clean surface of InGaZnO4 in the amorphous phase, surface Zn atom (bonded to 3 O, and to N of the adsorbate; 1.5 Å below the adsorbate-free surface's top heavy atom) beside intact adsorbed Ti(NMe2)4, coverage 0.86 per nm² / HSE06 ΔSCF on r2SCAN+rVV10 geometries (remark: its lab check passed, but had no case like this; one small patch, and a learned potential made the glass; at best metastable, as a reacted form is lower) / EB(Zn 2p3/2) − EB(substrate Zn 2p3/2): -0.11 eV
hydroxylated wz-ZnO(0001) (5.6 μ-OH nm⁻²), surface Zn atom (bonded to 4 O, and to Cl of the adsorbate; 1.0 Å below the adsorbate-free surface's top heavy atom) beside the adsorbed product of the step O-H* + MoO2Cl2 → O-MoO2Cl* + HCl, coverage 0.92 per nm² / r2SCAN ΔSCF on r2SCAN+rVV10 geometries (remark: its lab check passed, but had no case like this; the slab has an unscreened polarization field; the slab's own field lowers the top's lines by roughly 0.2 eV against the substrate's; the product may have lower forms) / EB(Zn 2p3/2) − EB(substrate Zn 2p3/2): 0.38 eV / Zn 2p3/2 initial-state shift vs. the substrate line: 0.12 eV